Calculated properties

trigonal Sc2O2S (space group P-3m1), uniaxial strain ε = -1.5% along [0001] by PET-OMat-S+D3(BJ) (machine-learned potential) -> lattice thermal conductivity (κ_xx + κ_yy + κ_zz)/3 at 300 K 16.49 W/(m K), 300 K lattice thermal conductivity (LTC) transverse to the c axis 18.17 W/(m K), c-axis lattice thermal conductivity at 300 K 13.14 W/(m K), average lattice thermal conductivity of the isotopically pure crystal at 300 K 16.64 W/(m K)
rhombohedral InGaZnO4 (space group R3m), +2% biaxial strain parallel to (0001) by r²SCAN -> lattice thermal conductivity (κ_xx + κ_yy + κ_zz)/3 at 300 K 16.95 W/(m K), 300 K lattice thermal conductivity (LTC) transverse to the c axis 17.94 W/(m K), c-axis lattice thermal conductivity at 300 K 14.97 W/(m K), average lattice thermal conductivity of the isotopically pure crystal at 300 K 17.20 W/(m K)
rhombohedral AlBN2 (space group R3m) by PET-OMat-S (machine-learned potential) -> lattice thermal conductivity (κ_xx + κ_yy + κ_zz)/3 at 300 K 23.55 W/(m K), 300 K lattice thermal conductivity (LTC) transverse to the c axis 18.14 W/(m K), c-axis lattice thermal conductivity at 300 K 34.37 W/(m K), average lattice thermal conductivity of the isotopically pure crystal at 300 K 23.77 W/(m K)
monoclinic MgP4 (space group P2_1/c), external pressure of 2.5 GPa by PET-MAD-S 1.6 (machine-learned potential) -> lattice thermal conductivity (κ_xx + κ_yy + κ_zz)/3 at 300 K 9.867 W/(m K), average lattice thermal conductivity of the isotopically pure crystal at 300 K 9.965 W/(m K)